Computed values

Q: What does r2SCAN+rVV10 give for C₃₅H₂₄Cu₂N₂O₁₄ (space group P1̄)?
A: The average QTAIM charge of N is -1.30 e, the average QTAIM charge of H is 0.08 e, the average QTAIM charge of Cu is 1.20 e, the average QTAIM charge of C is 0.44 e and the average QTAIM charge of O is -1.21 e.

Task: estimate the HSE06 result for La1 O7 Y1 Zr2 (space group Imma).
Answer: theoretical energy band gap 5.0 eV